PBEsol on r²SCAN+rVV10 geometries run on Ti-site-substituted PbTiO3 in the perovskite structure (6 Zr per 8 f.u.), one quasi-random cell, stress-free, space group Cc, pseudocubic axes a ≤ b ≤ c (remark: this method missed its lab check) finished: electronic dielectric constant along a = 6.53, electronic dielectric constant ε_∞ along b = 6.53, cc component of the high-frequency dielectric tensor ε_∞ = 6.41
PBEsol on r²SCAN+rVV10 geometries run on 1 Zr_Mg + 1 V_Mg in 16-formula-unit rock-salt MgO, lowest arrangement found, stress-free, space group I4/mmm, pseudocubic axes a ≤ b ≤ c (remark: this method missed its lab check) finished: electronic dielectric constant along a = 3.34, electronic dielectric constant ε_∞ along b = 3.34, cc component of the high-frequency dielectric tensor ε_∞ = 3.33
PBEsol on r²SCAN+rVV10 geometries run on rutile-type TiO2 with 4 Mg and 8 Sb substituted on the Ti sublattice per 12-formula-unit cell, lowest arrangement found, stress-free, space group P42/mnm, the ideal rutile cell's axes a ≤ b (remark: this method missed its lab check) finished: electronic dielectric constant along a = 4.10, electronic dielectric constant ε_∞ along b = 4.10, cc component of the high-frequency dielectric tensor ε_∞ = 4.41
LDA run on perovskite CaTiO3 with 2 Nd for Ca and 1 Ca vacancy in 8 formula units, lowest arrangement found, stress-free, space group Pmm2, pseudocubic axes a ≤ b ≤ c (remark: the same calculation in PBEsol on the r2SCAN+rVV10 structure missed its lab check) finished: electronic dielectric constant along a = 6.01, electronic dielectric constant ε_∞ along b = 6.26, cc component of the high-frequency dielectric tensor ε_∞ = 5.90
GGA-PBEsol run on perovskite BaZrO3 with 1 Ce for Zr in 8 formula units, stress-free, space group R-3, pseudocubic axes a ≤ b ≤ c (remark: the same calculation in PBEsol on the r2SCAN+rVV10 structure missed its lab check) finished: electronic dielectric constant along a = 5.02, electronic dielectric constant ε_∞ along b = 5.02, cc component of the high-frequency dielectric tensor ε_∞ = 5.02
LDA run on Hf-site-substituted SrHfO3 in the perovskite structure (1 Ce per 8 f.u.), stress-free, space group P-1, pseudocubic axes a ≤ b ≤ c (remark: the same calculation in PBEsol on the r2SCAN+rVV10 structure missed its lab check) finished: electronic dielectric constant along a = 4.55, electronic dielectric constant ε_∞ along b = 4.60, cc component of the high-frequency dielectric tensor ε_∞ = 4.59
LDA run on defective anatase TiO2 (16 f.u. cell, 4 Ti → Sb, 1 Ti vacancy), lowest arrangement found, stress-free, space group P1, the ideal anatase cell's axes a ≤ b (remark: the same calculation in PBEsol on the r2SCAN+rVV10 structure missed its lab check) finished: electronic dielectric constant along a = 5.63, electronic dielectric constant ε_∞ along b = 5.59, cc component of the high-frequency dielectric tensor ε_∞ = 5.43
PBEsol on r²SCAN+rVV10 geometries run on anatase-based superlattice with TiO2 and SnO2 layers parallel to the (100) plane, 2 and 2 cation planes in turn, stress-free, space group Pmna, the ideal anatase cell's axes (remark: this method missed its lab check) finished: electronic dielectric constant along a = 5.07, electronic dielectric constant ε_∞ along b = 5.01, cc component of the high-frequency dielectric tensor ε_∞ = 5.07
GGA-PBEsol run on rutile-type TiO2 with 1 Mg and 2 Sb substituted on the Ti sublattice per 16-formula-unit cell, lowest arrangement found, stress-free, space group P1, the ideal rutile cell's axes a ≤ b (remark: the same calculation in PBEsol on the r2SCAN+rVV10 structure missed its lab check; the rutile cell can't hold a distortion that may lower it) finished: electronic dielectric constant along a = 6.34, electronic dielectric constant ε_∞ along b = 6.31, cc component of the high-frequency dielectric tensor ε_∞ = 7.63
LDA run on 8-formula-unit perovskite SrZrO3 cell containing 1 In in place of Zr and 1 H on interstitial sites, lowest arrangement found, stress-free, space group P1, pseudocubic axes a ≤ b ≤ c (remark: the same calculation in PBEsol on the r2SCAN+rVV10 structure missed its lab check) finished: electronic dielectric constant along a = 4.58, electronic dielectric constant ε_∞ along b = 4.58, cc component of the high-frequency dielectric tensor ε_∞ = 4.51
GGA-PBEsol run on perovskite BaZrO3 with 1 Ga for Zr and 1 Ta for Zr in 8 formula units, lowest arrangement found, stress-free, space group P4/m, pseudocubic axes a ≤ b ≤ c (remark: the same calculation in PBEsol on the r2SCAN+rVV10 structure missed its lab check) finished: electronic dielectric constant along a = 4.97, electronic dielectric constant ε_∞ along b = 4.97, cc component of the high-frequency dielectric tensor ε_∞ = 4.98
LDA run on Sr5Ti4O13 in the Ruddlesden-Popper structure with lanthanum and sodium dopants on strontium sites (2 La and 2 Na in 2 formula units), lowest arrangement found, stress-free, space group P1, the ideal Ruddlesden-Popper cell's axes a ≤ b (remark: the same calculation in PBEsol on the r2SCAN+rVV10 structure missed its lab check) finished: electronic dielectric constant along a = 5.74, electronic dielectric constant ε_∞ along b = 5.74, cc component of the high-frequency dielectric tensor ε_∞ = 5.23
LDA run on perovskite-type SrZrO3 co-doped on the Zr sublattice with 1 Zn and 2 Nb per 8 formula units, lowest arrangement found, stress-free, space group P-1, pseudocubic axes a ≤ b ≤ c (remark: the same calculation in PBEsol on the r2SCAN+rVV10 structure missed its lab check) finished: electronic dielectric constant along a = 4.84, electronic dielectric constant ε_∞ along b = 4.81, cc component of the high-frequency dielectric tensor ε_∞ = 4.83
GGA-PBEsol run on CaTiO3 (perovskite, 8 f.u. cell, 2 Na in place of Ca, 2 Ta in place of Ti), one quasi-random cell, stress-free, space group P1, pseudocubic axes a ≤ b ≤ c (remark: the same calculation in PBEsol on the r2SCAN+rVV10 structure missed its lab check) finished: electronic dielectric constant along a = 5.86, electronic dielectric constant ε_∞ along b = 5.83, cc component of the high-frequency dielectric tensor ε_∞ = 5.62
PBEsol on r²SCAN+rVV10 geometries run on perovskite BaZrO3 with 1 Al for Zr and 1 interstitial H in 8 formula units, lowest arrangement found, stress-free, space group Pm, pseudocubic axes a ≤ b ≤ c (remark: this method missed its lab check; its symmetry isn't settled) finished: electronic dielectric constant along a = 4.83, electronic dielectric constant ε_∞ along b = 4.82, cc component of the high-frequency dielectric tensor ε_∞ = 4.80
PBEsol on r²SCAN+rVV10 geometries run on CaTiO3 (perovskite, 8 f.u. cell, 4 Nd in place of Ca, 4 Al in place of Ti), one quasi-random cell, stress-free, space group P1, pseudocubic axes a ≤ b ≤ c (remark: this method missed its lab check) finished: electronic dielectric constant along a = 5.19, electronic dielectric constant ε_∞ along b = 5.20, cc component of the high-frequency dielectric tensor ε_∞ = 5.27
LDA run on CaTiO3–CaHfO3 perovskite superlattice with (110) orientation, 1 and 1 cation planes in turn, stress-free, space group P21/c, pseudocubic axes a ≤ b (remark: the same calculation in PBEsol on the r2SCAN+rVV10 structure missed its lab check) finished: electronic dielectric constant along a = 5.16, electronic dielectric constant ε_∞ along b = 5.09, cc component of the high-frequency dielectric tensor ε_∞ = 4.86
PBEsol on r²SCAN+rVV10 geometries run on perovskite SrZrO3 with 2 K on the Sr site and 1 O vacancy in 8 formula units, lowest arrangement found, stress-free, space group Pm, pseudocubic axes a ≤ b ≤ c (remark: this method missed its lab check) finished: electronic dielectric constant along a = 4.54, electronic dielectric constant ε_∞ along b = 4.59, cc component of the high-frequency dielectric tensor ε_∞ = 4.49
PBEsol on r²SCAN+rVV10 geometries run on perovskite CaTiO3 with 1 La for Ca and 1 Na for Ca in 8 formula units, lowest arrangement found, stress-free, space group Pm, pseudocubic axes a ≤ b ≤ c (remark: this method missed its lab check) finished: electronic dielectric constant along a = 6.27, electronic dielectric constant ε_∞ along b = 6.14, cc component of the high-frequency dielectric tensor ε_∞ = 6.16